Calculated properties

A neutral vacancy on the B sublattice in CaPt3PdB in P6/mmm, #191 (36-atom cell) was studied in r2SCAN+SOC, where its density of states N(E) averaged over approximately E_F ± 0.4 eV equals 0.458 states/eV per atom.
Within GGA-PBEsol, Sn at the Si position (site 1 of 3) in Ta5Si3 in Fmmm, #69 (1 in 12) is found to have a density of states N(E) averaged over approximately E_F ± 0.4 eV of 0.367 states/eV per atom.
A neutral vacancy on the Cl sublattice in a sheet of ZrCl (36-atom cell) was studied in HSE06, where its density of states N(E) averaged over approximately E_F ± 0.4 eV equals 0.401 states/eV per atom.
Within r²SCAN, Cu at the Mn position (next to 7 Al and 5 Mn) in rhombohedral Mn5Al8 (1 in 10) is found to have a density of states N(E) averaged over approximately E_F ± 0.4 eV of 0.475 states/eV per atom, a spin polarization P close to the Fermi level of -24.88 %, a net magnetic moment of the simulation cell (spin only) of 24.92 μ_B and a highest spin magnetic moment among all atomic sites of 3.370 μ_B.
Ge at the As position (next to 6 Zr) in HfZr3Sb2As2 in P3m1, #156 (1 in 8) was studied in r2SCAN+SOC, where its density of states N(E) averaged over approximately E_F ± 0.4 eV equals 0.341 states/eV per atom.
Ti4AuAg in P4/mmm, #123 was studied in r²SCAN, where its density of states N(E) averaged over approximately E_F ± 0.4 eV equals 0.681 states/eV per atom.
Within LDA, Pd at the Ag position in NiAgCu2In2 in P3m1, #156 (1 in 6) is found to have a density of states N(E) averaged over approximately E_F ± 0.4 eV of 0.361 states/eV per atom.
Within OFR2, a neutral vacancy on the Ti sublattice (4-fold site) in Ti3Ge2 in P4/mbm, #127 (30-atom cell) is found to have a density of states N(E) averaged over approximately E_F ± 0.4 eV of 0.788 states/eV per atom.
Within r2SCAN+SOC, neutral antisite Al on the Hf sublattice in HfNi4Al3 in P4/mmm, #123 (32-atom cell) is found to have a density of states N(E) averaged over approximately E_F ± 0.4 eV of 0.482 states/eV per atom.
Within r2SCAN+SOC, Sr2Au4Ge3As in P-4m2, #115 is found to have a density of states N(E) averaged over approximately E_F ± 0.4 eV of 0.358 states/eV per atom.
RhSn2 in I4/mcm was studied in OFR2, where its density of states N(E) averaged over approximately E_F ± 0.4 eV equals 0.407 states/eV per atom.
Within r²SCAN, Sc at the Ca position (6-fold site) in Ca3Cu2 in P4/mbm, #127 (1 in 18) is found to have a density of states N(E) averaged over approximately E_F ± 0.4 eV of 0.674 states/eV per atom.